Simulation summary

formula & symmetry & case & method & surface energy [J/m2] \\
\hline
Ni12B3P & Pm & (301) surface, no spin & PBEsol & 2.6 \\